DFT results

We ran MACE-MPA-0 (machine-learned potential) on IrCo6Pt [P-6m2] (remark: without LO-TO splitting) and found that its maximum zone-center phonon frequency (no LO-TO splitting) is 238 1/cm.